Simulation summary

When GaAl3As2P2 [Pm] is calculated with DFT-PBEsol, the ΔHf is -0.45 eV/atom. When ZnCo2MnF8 [Pm, no. 6] is calculated with DFT-PBE, the ΔHf is -1.98 eV/atom. When AgCs2SbCl6 double perovskite is calculated with DFT-PBEsol, the ΔHf is -1.34 eV/atom. When ZrCo2Si2 [I4/mmm, no. 139] is calculated with DFT-PBE (remark: doubtful: it includes the strain energy of another functional's geometry), the ΔHf is -0.81 eV/atom. We ran DFT-PBE on a sheet of Sn2HfSe6 [C2/m, no. 12] (1L) (remark: doubtful: it includes the strain energy of another functional's geometry) and found that its ΔHf is -0.63 eV/atom. When SnSi2C3 [Imm2, no. 44] is calculated with DFT-PBE, the ΔHf is 0.12 eV/atom. We ran DFT-PBEsol on Cu6Br2FI3 [P31m, no. 157] and found that its ΔHf is -0.32 eV/atom. When Ga2AlN3 [Imm2, no. 44] is calculated with PBE+D3(BJ) (remark: doubtful: it includes the strain energy of another functional's geometry), the ΔHf is -0.86 eV/atom. When PtSeTe [P3m1, no. 156] is calculated with DFT (LDA) (remark: doubtful: it includes the strain energy of another functional's geometry), the ΔHf is -0.36 eV/atom. We ran MACE-MPA-0 (machine-learned potential) on AgNi2Pt6Fe3 [C2/m, no. 12] and found that its ΔHf is -0.13 eV/atom. We ran MS2 on Ti3GaBe2 [P-3m1, no. 164] (remark: doubtful: it includes the strain energy of another functional's geometry) and found that its ΔHf is -0.23 eV/atom. We ran DFT (LDA) on a sheet of In4TeSe2S [Pm, no. 6] (1L) (remark: doubtful: it includes the strain energy of another functional's geometry) and found that its ΔHf is -0.40 eV/atom. When Ga4Sb3P [P-43m, no. 215] is calculated with DFT-PBE, the ΔHf is -0.18 eV/atom. When WSiO4 [I4_1md, no. 109] is calculated with DFT-PBE (remark: doubtful: it includes the strain energy of another functional's geometry), the ΔHf is -2.01 eV/atom. We ran DFT-PBE on KNaNiF6 [F-43m] and found that its ΔHf is -2.15 eV/atom. When Ni2CoTiSi2 [Pmc2_1, no. 26] is calculated with DFT (LDA), the ΔHf is -0.67 eV/atom. When scheelite-type TcRbO4 [I4_1/a, no. 88] is calculated with revPBE, the ΔHf is -1.77 eV/atom. When Hg5S4Te [I-4m2, no. 119] is calculated with DFT-r2SCAN, the ΔHf is -0.18 eV/atom. We ran PET-OMAD-S (machine-learned potential) on Mg4Cs8Sb3AsI4 [P1, no. 1] and found that its ΔHf is -0.85 eV/atom. We ran DFT-r2SCAN on Hf2SnSiO8 [Imm2, no. 44] and found that its ΔHf is -2.94 eV/atom. We ran optB88-vdW on Ni3CoHf6Si6 [Cm, no. 8] (remark: doubtful: it includes the strain energy of another functional's geometry) and found that its ΔHf is -0.80 eV/atom. Measurements on AlN (P63mc) find a formation enthalpy of -318 kJ/mol (298.15 K). When wurtzite AlN is calculated with DFT-PBEsol, the ΔHf is -1.45 eV/atom. We ran DFT (LDA) on In3Al3Ga2As8 [Pm] and found that its ΔHf is -0.32 eV/atom. When orthorhombic NiGe [Pnma, no. 62] is calculated with DFT-r2SCAN, the ΔHf is -0.26 eV/atom. We ran SCAN on Ti3Ta2NbC6 [P2/m] (remark: doubtful: it includes the strain energy of another functional's geometry) and found that its ΔHf is -0.89 eV/atom. We ran r2SCAN+rVV10 on ScSbSTe2 [R3m] and found that its ΔHf is -0.93 eV/atom. We ran DFT-PBE on Sc4O3Se2S [C2, no. 5] and found that its ΔHf is -2.37 eV/atom. We ran DFT-PBEsol on HfTa2C3 [P-3m1] and found that its ΔHf is -0.81 eV/atom. When Bi3TlK2S6 [C2/m, no. 12] is calculated with DFT-r2SCAN, the ΔHf is -0.80 eV/atom. We ran DFT-PBEsol on Sc3InGa2N6 [P3m1] and found that its ΔHf is -1.02 eV/atom. When SnGeSe3S [P1, no. 1] is calculated with PBE+D3(BJ) (remark: doubtful: it includes the strain energy of another functional's geometry), the ΔHf is -0.29 eV/atom. We ran PET-OMAD-S (machine-learned potential) on MgCd2SeTe2 [P3m1, no. 156] and found that its ΔHf is -0.60 eV/atom.